When the gas-phase ion-pair formation e⁻ + SnF(hmds) → Sn(hmds)⁺ + F⁻ + e⁻ (hmds: bis(trimethylsilyl)amido) is calculated with ωB97M-V//ωB97X-D3(BJ) (remark: not checked against measurements), the E<sub>th</sub> (thermochemical, 0 K) is 7.66 eV.

We ran rev-vdW-DF2 on SiH<sub>2</sub>CH<sub>2</sub>CHCH<sub>2</sub>* → CH<sub>2</sub>CHCH<sub>2</sub>* + SiH<sub>2</sub>* on the Ni/Si-terminated NiSi(010) surface (b < a < c) and found that its C–Si distance in the transition state, breaking bond is 2.26 angstrom, its magnitude of the TS imaginary frequency with the slab atoms held fixed is 167 1/cm, its Bader charge on the adsorbate in the transition state (net) is -1.13 e and its E<sub>ZPE</sub>(TS) − E<sub>ZPE</sub>(IS) is -0.06 eV.

We ran r2SCAN ΔSCF on r2SCAN+rVV10 geometries on a C atom (in C5H5; bonded to H and 2 C, and to 2 Mo of the surface; one of 4 alike) of the adsorbed product of the step CoCp2 → Co(C5H5)* + C5H5* on pristine Mo(110) (adsorption density 0.89 nm⁻²) (remark: not checked against measurements; the product may have lower forms) and found that its work-function-corrected C 1s binding energy shift vs. C with 4 bonded H neighbours in CH<sub>4</sub> vapour (Φ of the adsorbate-free surface added) is -1.94 eV, its carbon 1s chemical shift (initial-state part, relative to carbon bonded to 4 H in CH<sub>4</sub> vapour, after adding the work function of the surface without adsorbates) is 2.30 eV and its final-state (FS) term of the C 1s CLS (ref. C bound to 4 H in CH<sub>4</sub> gas, adsorbate-free surface WF added) is -4.24 eV.

When gaseous PH(tBu) (name: (tert-butyl)hydridophosphorus) is calculated with binary-encounter-Bethe (BEB) theory on G0W0 levels//ωB97X-D3(BJ) (remark: not checked against measurements), the electron-impact total ionization cross section (TICS) at 70 eV is 16.1 Å², the electron-impact total ionization cross section (TICS) at 100 eV is 15.3 Å², the electron-impact total ionization cross section (TICS) at 200 eV is 11.8 Å², the electron-impact total ionization cross section (TICS) at 500 eV is 6.74 Å² and the electron-impact total ionization cross section (TICS) at 1000 eV is 4.04 Å².

When a 2-atom Sn cluster on a free monolayer of MoS2, with one top S in 16 missing (lowest form found, unreacted with the surface) is calculated with r2SCAN+rVV10 (remark: this method missed its lab check; the flat form isn't level), the cluster binding energy per atom with respect to atoms in vacuum (> 0 if bound) is 3.12 eV.

When gaseous Ge(NHMe)(NEtMe) (name: (ethylmethylamido)(methylamido)germanium) is calculated with CCSD(T)//ωB97X-D3(BJ) (remark: not checked against measurements), the vertical IP is 7.96 eV and the adiabatic ionization energy is 7.58 eV.

We ran r2SCAN on r2SCAN+rVV10 geometries on the reaction Si-O + CH3OH → Si-OCH3 + H-O of one molecule with one Si-O bond in Si<sub>32</sub>P<sub>4</sub>O<sub>74</sub> supercell representing PSG with Si/P = 8 (local geometry of one site picked for low-energy transition and final states: 1.63 Å bond from the attacked Si (4 O ligands) to the leaving O (bound to 2 Si, 126° apart)) (remark: barely checked against measurements; the glass is a bond-switching model; probably about 0.2 eV too low, to judge by coupled cluster on molecules) and found that its energy of the transition state with respect to the separated reactants (free molecule and glass) is 0.58 eV and its transition-state energy above the molecule's lowest state beside the bond is 0.71 eV.

We ran r2SCAN+rVV10//rev-vdW-DF2 on the reaction Hf(N(CH3)2)CpN* → Hf(N(CH3)2)(Cp)* + N* on Hf/N-terminated HfN(100) (remark: the same calculation in rev-vdW-DF2 missed its lab check) and found that its forward barrier E<sub>a</sub>,fwd, referenced to the adsorbed reactant is 2.65 eV.

We ran r²SCAN on an O atom (bonded to 2 In and 2 Ga; to 1 In and 2 Ga without the defect; 3.25 Å from the defect) at an O vacancy holding one H (charge -1; as H on metal; the missing O was bonded to 2 In and 1 Ga; nearest metals Ga at 1.6 Å, In at 1.9 Å, In at 2.4 Å, In at 3.1 Å and Ga at 3.1 Å) in amorphous In-Ga oxide (In:Ga = 2:1) (remark: not checked against measurements; a learned potential made the glass; metals trap two of the electrons, and in HSE06 such forms are almost never as stable as charge +1; without the cell's charged background, about 0.2 eV higher per unit of positive charge; with the core hole its sign may differ) and found that its initial-state chemical shift of the O 1s binding energy from its mean in the defect-free film is 0.05 eV and its initial-state chemical shift of the O 1s XPS binding energy from the same atom's defect-free value is -0.12 eV.

When an O vacancy near the interface of Al2O3 on Ge(001) (6.0 Å into the amorphous Al2O3 from interface 1, the upper (001) face of Ge against Al2O3, at a site bonded to 3 Al) is calculated with r²SCAN (remark: one site in one model; includes a wider rearrangement of the stack; not converged with the cell's size; a lower structure may be missing; the same calculation in HSE06 missed its lab check), the effective correlation energy U for defect charge q = +1 is -2.14 eV.

When a hafnium–fluorine defect pair (Hf<sub>Ge</sub>–F<sub>O</sub>) in alpha-quartz germanium(IV) oxide (space group P3<sub>1</sub>21) (charge 0, spin 1/2, about C1 symmetry, nucleus: Ge with 3 O at 1.75 to 1.77 Å, with the most spin) is calculated with r2SCAN on HSE06 geometries (remark: this charge is never the stable one; the sign means little, as η is near 1), the ⁷³Ge quadrupolar coupling constant is 15.7 MHz.

When a t-Hf<sub>0.5</sub>Zr<sub>0.5</sub>O<sub>2</sub> (110) slab in vacuum (P42/nmc, 6 cation layers) (planes indexed in a 3.6 × 3.6 × 5.2 Å lattice, alternating hafnium and zirconium planes, 2 Cl replacing oxygen at each of 1 site(s) per 26 Å² per face) is calculated with one-shot HSE06 on r2SCAN+rVV10 orbitals and geometries (remark: not checked against measurements; the film left that phase as it relaxed, and what it became depends on the search; the bare film is only metastable), the ΔE per O → 2 Cl exchange vs. the bare slab (HCl in, H<sub>2</sub>O out, negative if favorable) is -1.955 eV.

When an O atom (bonded to 3 In and 1 Zn; 2.68 Å from the defect) at an O vacancy (charge 0; the missing O was bonded to 2 In and 1 Ga; nearest metals In at 1.7 Å, In at 1.9 Å, Ga at 2.6 Å, Ga at 3.1 Å and Ga at 3.4 Å) in amorphous oxide with a metal composition of In:Ga:Zn = 3:2:1 is calculated with HSE06 on r2SCAN geometries (remark: such values missed their lab check; a learned potential made the glass), the ¹⁷O quadrupole coupling constant (C_Q) is -2.26 MHz.

We ran HSE06 (relaxed in HSE06) on interstitial N<sub>2</sub> in amorphous In-Zn-O (In:Zn = 1:2) (mean over near-void sites) (remark: a learned potential made the glass; not checked against measurements; a lower hop is often missed; one hop doesn't show how mobile it is) and found that its lowest activation barrier ΔE‡ for single-step N<sub>2</sub> migration (charge 0) is 1.69 eV.

We ran LAK on r2SCAN geometries on an O atom (bonded to 1 Ga and 2 Zn; 3.54 Å from the defect) at an O vacancy holding one H (charge -1; as H on metal; the missing O was bonded to 2 Ga and 2 Zn; nearest metals Zn at 1.8 Å, Zn at 2.2 Å, Ga at 2.7 Å, Ga at 3.1 Å and Ga at 3.4 Å) in amorphous oxide with a metal composition of In:Ga:Zn = 1:3:6 (remark: such values missed their lab check; a learned potential made the glass; it may ionize in a larger cell; metals trap two of the electrons, and in HSE06 such forms are almost never as stable as charge +1; the sign means little, as η is near 1) and found that its ¹⁷O quadrupole coupling constant (C_Q) is 4.04 MHz.

When an In atom (bonded to 6 O; 2.53 Å from the defect) at interstitial H (charge +1; as a hydroxyl; nearest metals Zn at 2.3 Å, Zn at 2.3 Å, In at 2.5 Å, In at 2.6 Å and In at 2.7 Å) in amorphous In-Zn oxide (In:Zn = 5:1) is calculated with r²SCAN (remark: not checked against measurements; a learned potential made the glass; without the cell's charged background, about 0.2 eV higher per unit of positive charge; with the core hole its sign may differ), the initial-state chemical shift of the In 1s binding energy from its mean in the defect-free film is -0.34 eV and the initial-state chemical shift of the In 1s XPS binding energy from the same atom's defect-free value is 0.31 eV.